Computed values

Task: estimate the DFT-PBEsol result for Mn$_{2}$Fe$_{3}$Ni$_{2}$ (I4mm, tetragonal) (-1% biaxial strain in the (110) plane) (remark: doubtful: the cells may be in different spin or electronic states, so their differences needn't come from the stated change).
Answer: electronic DOS in a window of about ±0.2 eV centered on the Fermi energy 1.137 states/eV per atom, degree of spin polarisation around E$_{F}$ -19.20 %, max. atomic spin moment m$_{s}$ 2.256 Bohr magnetons and strain energy 1.885 meV per atom

Q: What does DFT-r2SCAN give for Ta4Fe5Ge (P4/mmm)?
A: The electronic DOS in a window of about ±0.2 eV centered on the Fermi energy is 0.753 states/eV per atom, the degree of spin polarisation around E$_{F}$ is 17.36 % and the max. atomic spin moment m$_{s}$ is 2.165 Bohr magnetons.

Q: What does DFT (LDA) give for Sr2CoSbO6 (I4/m) (on the lattice of Sr2CoBiO6)?
A: The electronic DOS in a window of about ±0.2 eV centered on the Fermi energy is 0.791 states/eV per atom, the degree of spin polarisation around E$_{F}$ is -60.64 % and the max. atomic spin moment m$_{s}$ is 2.433 Bohr magnetons.

Task: estimate the DFT-PBEsol result for ZrPdSi3 (P2/m).
Answer: electronic DOS in a window of about ±0.2 eV centered on the Fermi energy 0.237 states/eV per atom, Voigt–Reuss–Hill shear modulus 67.39 GPa, Hill Young's modulus E$_{H}$ 175.2 GPa, ν (Hill average) 0.300, longitudinal wave speed c$_{L}$ in a polycrystal 6.393 km/s and polycrystalline shear wave velocity 3.419 km/s

Q: What does AM05 give for Ni$_{2}$Al$_{3}$ (I4/mmm, tetragonal) (+1.2% uniaxial strain along [100])?
A: The electronic DOS in a window of about ±0.2 eV centered on the Fermi energy is 0.267 states/eV per atom.

Q: What does GAM give for Mn3Co4Al (Cmmm)?
A: The electronic DOS in a window of about ±0.2 eV centered on the Fermi energy is 1.106 states/eV per atom, the degree of spin polarisation around E$_{F}$ is -3.77 % and the max. atomic spin moment m$_{s}$ is 3.016 Bohr magnetons.

Task: estimate the AM05 result for MoCl$_{3}$ (Pm$\bar{3}$m, cubic).
Answer: electronic DOS in a window of about ±0.2 eV centered on the Fermi energy 1.062 states/eV per atom and Fermi velocity averaged over the Fermi surface 4.337 10⁵ m/s

Task: estimate the DFT-HSE06 result for MnNi$_{3}$S$_{4}$ (P$\bar{4}$3m, cubic).
Answer: electronic DOS in a window of about ±0.2 eV centered on the Fermi energy 0.288 states/eV per atom